DFT results

Q: What does PBEsol give for spinel CoCr₂O₄?
A: The E_form is -1.66 eV atom⁻¹.
Measurements on it find a formation enthalpy of -342.1 kcal/mol (298 K).

Q: What does vdW-DF3-opt2 give for YNiAl₂ in Cmcm, orthorhombic?
A: The E_form is -0.68 eV atom⁻¹.

Task: estimate the r2SCANh result for cubic spinel ZnGa₂O₄.
Answer: E_form -2.04 eV atom⁻¹

Q: What does HSE06 give for HgCdSBr in Cmmm, orthorhombic?
A: The E_form is -0.33 eV atom⁻¹.